Simulation summary

## intermetallic NiCu (C2/m), (001) slab, 17.0 Å film
r2SCAN meta-GGA results
remark: doubtful
near-EF spin polarization: -62.13 %